Calculated properties

compound  space group  case  method  result
L12 ZrIr3  Pm-3m  (110) surface, ending in half a plane of Ir over ZrIr  r2SCAN  specific surface energy 2.9 J/m2
orthorhombic digallium pentatelluride  Cmc2_1, no. 36  Br dopant on a Te site, at (0, 0.14, 0.57), Wyckoff 4a  HSE06  E(+/-) - E_VBM 1.06 eV; E_CBM - E(+/-) 0.18 eV